Computed values

monoclinic ZrO2 [P21/c], defect pair of Zr-site Mg and Zr-site Si (Mg_Zr–Si_Zr), charge -2, atom: Mg with 7 O at 2.01 to 2.43 Å and 1 Si at 2.87 Å, part of the defect / HSE06 ΔSCF on r2SCAN geometries (remark: such values missed their lab check, which had only other elements; the frozen core may make Mg's shifts 10 to 20% too large) / core-level Mg 2p binding-energy shift (relative to Mg on Zr's site at charge -2) 0.05 eV